When P_O in baddeleyite-type hafnium oxide (charge 0, spin 1/2, on the O site with 3 Hf at a mean 2.08 Å, about C1 symmetry, nucleus: O with 3 Hf at 2.06 to 2.15 Å, 3.12 Å from the atom with the most spin) is calculated with r²SCAN on HSE06 geometries (remark: this charge is never the stable one; in a test radical the isotropic part was over 25% off the all-electron value), the a_iso(¹⁷O) is -10.4 MHz and the ¹⁷O axial hyperfine parameter b with A∥ = a + 2b is -3.36 MHz.
When the AlClF* → AlF* + Cl* step on the Al-terminated γ-TiAl(110) slab is calculated with rev-vdW-DF2, the transition-state Al–Cl bond length for the bond being broken is 3.31 angstrom, the imaginary frequency of the transition state (magnitude, rigid slab) is 63 1/cm, the total net Bader charge of the adsorbed species in the TS geometry is -1.06 e and the ΔZPE‡ (forward) is -0.01 eV.
We ran RPBE at r²SCAN's lattice on the Hᵢ-In_Ga complex in wurtzite gallium nitride in #186 (charge +1, Cs symmetry) and found that its bond length r(H–N) in the defect centre is 1.036 angstrom and its H...N separation between the hydrogen of the defect and the closest acceptor it points towards is 2.219 angstrom.
We ran rev-vdW-DF2//r²SCAN+rVV10 on the reaction MoOCl4 → MoOCl3* + Cl* at a full inhibitor layer of 3-hexyne (bound by hexyne → C6H9* + ½ H2; 3.4 per nm²) on clean (110) facet of W (1.48 nm² cell) (remark: not checked against measurements; a product has no bond to the surface, and might desorb) and found that its energy change of reaction from isolated reactants to adsorbed products is -1.21 eV.